the reaction AlH3(N(CH3)3)* → AlH2(N(CH3)3)* + H* on Mo(110) precovered with 2.3 (Cp) per nm² (periodic surface cell of 1.75 square nanometres) was studied in harmonic transition-state theory on RPBE//rev-vdW-DF2 (remark: may be too fast, as any rise to the separated fragments isn't counted), where its log10(reaction probability per collision from the gas) at 300 °C, site blocking by the layer ignored equals 0.0.

Within harmonic transition-state theory on RPBE//rev-vdW-DF2, NH3(a) → NH2(a) + H(a) on Ru(10-15) precovered with 2.2 trimethylenemethane/nm² (1.35 nm² cell, tmm: trimethylenemethane) (remark: the layer has a lower arrangement that the search missed; counts from the reactant's rearranged layer; the top may be too high, as its layer is in a higher form than the reactant's; the search may have missed a lower arrangement of the layer; any barrier to entering the layer is left out) is found to have a log10(reaction probability per collision from the gas) at 300 °C, site blocking by the layer ignored of -3.4.